DFT results

With PET-OMat, harmonic, on a structure that the potential relaxed and DFT didn't, we obtain for O5RuSr3 (P4/mbm, no. 127) a lowest optical phonon at Γ (negative if imaginary) by a learned potential of 84 cm⁻¹, a highest phonon at Γ without the LO shift by a learned potential of 696 cm⁻¹, a lowest phonon among the waves that double the cell (negative if imaginary) by a learned potential of 52 cm⁻¹, a most imaginary phonon (negative, or 0 if there is none) by a learned potential of 0 cm⁻¹, a top of the phonon spectrum by a learned potential of 696 cm⁻¹ and a mean phonon frequency by a learned potential of 260 cm⁻¹.